Simulation summary

Formula & Symmetry & Functional & Remark & Result \\
\hline
Ir$_{5}$Sn$_{7}$ & I4mm & PBEsol with spin–orbit coupling & - & plasma energy 2.4 eV; root mean square Fermi speed 0.29 ×10⁶ m/s; states of both spins at Fermi level 0.52 per eV per atom; electron phonon coupling lambda 0.52; transport electron phonon coupling 0.53; phonon energy below which half of the transport coupling lies 12 meV \\
Ca$_{3}$SeO$_{6}$ & R-3 & r2SCAN & - & vibrational free energy (50 K) 68 meV/atom; vibrational free energy (100 K) 67 meV/atom; vibrational free energy (200 K) 60 meV/atom; vibrational free energy (298 K) 46 meV/atom; vibrational free energy (600 K) -33 meV/atom; vibrational free energy (1000 K) -194 meV/atom \\
Y$_{2}$Ni$_{2}$In & Cmmm & r2SCAN & - & rms displacement along one axis at 0 K (Y) 0.040 Å; rms displacement along one axis at 0 K (Ni) 0.047 Å; rms displacement along one axis at 0 K (In) 0.041 Å \\
NiRhBO$_{5}$ & P-1 & r²SCAN+U & may be too low, without LO-TO splitting & highest phonon frequency 887 cm-1 \\